Calculations on the reaction O-H* + Ti(NMe2)4 → O-Ti(NMe2)3* + HNMe2 (Ti(NMe2)4 = tetrakis(dimethylamido)titanium) at a full inhibitor layer of bis(dimethylamino)dimethylsilane (bound by SiMe2(NMe2)2 + H* → SiC4H12N* + C2H7N; 2.1 per nm²) on amorphous SiO2 with 4.1 OH per nm² (1.45 nm² cell) with ωB97M-V//r²SCAN+rVV10 (remark: not checked against measurements; an unconfirmed saddle; one patch of a glass that a learned potential made; the slab has a lower form) yield an E$_{TS}$ − E(separated reactants) of -0.35 eV, an energy barrier with respect to the adsorbed state of 0.44 eV and a transition-state destabilization by the inhibitor (positive if raised), inhibited minus uninhibited surface at their respective best sites of 0.99 eV.